DFT results

crystal; space group; case; functional; calculated Eg [eV]; experiment
ordered Mg0.25Cd0.25Zn0.5O; Amm2; -; r2SCAN meta-GGA; 1.1; -
ordered Mg0.75Zn0.25O; Pm-3m; under uniaxial strain of -0.5% in the [110] direction; HSE06@PBE; 4.0; -
SrPbTi2O6; Pmn21; -; HSE06 hybrid DFT; 3.1; Pb0.5Sr0.5TiO3 (alloy): optical gap 3.55 eV (film)
KBiCl4; -; sheet; DFT-LDA; 2.6; -
NaScO2; I41/amd; at 6 GPa; rVV10; 3.5; -
Ni6SbS2; I4mm; -; r2SCAN meta-GGA; 0.0; -
HfZr3Se8; C222; -; DFT (PBEsol); 0.0; -
Sr2SbNbTe6; P-3m1; -; DFT (PBE); 0.0; -
rh-In2O3; -; -; DFT-LDA; 1.3; optical gap 3.7 eV (corundum (α))
Cs2Rb2NCl; Pm; -; DFT-LDA; 0.0; -
ordered Hf0.5Zr0.25Ti0.25O2; C222; -; HSE06 hybrid DFT; 4.6; -
NbSSe; -; 2D sheet, in-plane strain: +2%, biaxial; r2SCAN meta-GGA; 0.0; -
ordered Cd0.5Zn0.5Te; P3m1; -; HSE06@PBE; 1.3; -
ZrWN2; P-6; -; AM05; 0.0; -
ordered Si2.5Ge0.5N4; Cc; under uniaxial strain of -2.4% in the [100] direction; HSE06@PBE; 5.9; -
Li2GeMoO6; R-3; at 8 GPa; DFT (PBEsol); 2.5; -